SnGe₃Se₄ [Pm] was studied in SevenNet-0 (machine-learned potential) (remark: doubtful: it includes the strain energy of another functional's geometry), where its formation energy equals -0.29 eV per atom.

TiSi₂O₆ [C222] was studied in RPBE, where its formation energy equals -2.66 eV per atom.

Within PBE, Y2GaSn2Sb [Amm2] is found to have a formation energy of -0.56 eV per atom.

Hf₂Zr₂SnO₁₀ [R3̄m] was studied in MACE-MPA-0 (machine-learned potential), where its formation energy equals -3.16 eV per atom.

Within LDA, Sr₂RuSnO₆ [Fm3̄m] (remark: doubtful: it includes the strain energy of another functional's geometry) is found to have a formation energy of -2.34 eV per atom.

MnCo3Pt2Pd2 [Pmmm] was studied in AM05 (remark: doubtful: it includes the strain energy of another functional's geometry), where its formation energy equals -0.01 eV per atom.

Within r2SCAN+D3(BJ), Ga₃AlB₂N₆ [P6̄m2] (remark: doubtful: it includes the strain energy of another functional's geometry) is found to have a formation energy of 0.05 eV per atom.

Pb₂SSe [R3m] was studied in PBE, where its formation energy equals -0.40 eV per atom.

Within PBEsol, La₃Au₄ [R3̄] is found to have a formation energy of -0.80 eV per atom.

Sn₂CGe [P3m1] was studied in SCAN, where its formation energy equals 0.68 eV per atom.

Within PBE, InGa2As2Bi [P3m1] is found to have a formation energy of -0.11 eV per atom.

Zn3S2Se [P2/m] was studied in LDA, where its formation energy equals -0.57 eV per atom.

Within PBEsol, InGaTe₃ [R32] is found to have a formation energy of -0.15 eV per atom.

Within vdW-DF-cx, BTiN₂Cl [I4̄m2] is found to have a formation energy of -1.17 eV per atom.

PbHgO₂ [Pmma] was studied in r2SCAN (remark: doubtful: it includes the strain energy of another functional's geometry), where its formation energy equals -0.65 eV per atom.

Within PBE+U, LiFeCO4 [Pnma] is found to have a formation energy of -1.92 eV per atom.

Within PBEsol, Ba₃ZrPb₂O₉ [P4/mmm] is found to have a formation energy of -2.29 eV per atom.

Ge₂Si [I4/mmm] was studied in MACE-MPA-0 (machine-learned potential) (remark: doubtful: it includes the strain energy of another functional's geometry), where its formation energy equals 0.43 eV per atom.

Within optB88-vdW, Ba₂LaNi₃O₇ [Pmmm] (remark: doubtful: it includes the strain energy of another functional's geometry) is found to have a formation energy of -2.17 eV per atom.

Within PBEsol, Hg₂SnS₃ [P3̄m1] is found to have a formation energy of -0.25 eV per atom.

In experiments on CuGaSe2 (I-42d), the formation enthalpy is -316.6 kJ/mol. Within PBE+D3(BJ), CuGaSe₂ [P4/mmm] (remark: doubtful: it includes the strain energy of another functional's geometry) is found to have a formation energy of -0.25 eV per atom.

Within PBE+D3(BJ), Re₄S₃Se₅ [P3m1] is found to have a formation energy of -0.23 eV per atom.

Within LDA, NaBaZrBiO6 [F-43m] is found to have a formation energy of -2.55 eV per atom.

InGa₂Sb₃ [C222] was studied in PBE+D3 (remark: doubtful: it includes the strain energy of another functional's geometry), where its formation energy equals -0.14 eV per atom.

Within PBE, HfCr₂N₃ [I4/mmm] is found to have a formation energy of -0.81 eV per atom.

HfZr [Pm3̄m] was studied in r2SCAN, where its formation energy equals 0.17 eV per atom.

Within PBEsol, La₂ScTi [Pmm2] is found to have a formation energy of 0.32 eV per atom.

Fe2CoMn [Imm2] was studied in PBE (remark: doubtful), where its formation energy equals 0.06 eV per atom.

Within PBEsol, CoNi3Ge2Si2 [Pm] is found to have a formation energy of -0.47 eV per atom.

InAuSb₂ [P3m1] was studied in TPSS (remark: doubtful: it includes the strain energy of another functional's geometry), where its formation energy equals 0.13 eV per atom.

Within PBE, MnFeAs [P6̄2m] is found to have a formation energy of -0.20 eV per atom.

LiZn [P4/mmm] was studied in PBEsol, where its formation energy equals -0.11 eV per atom.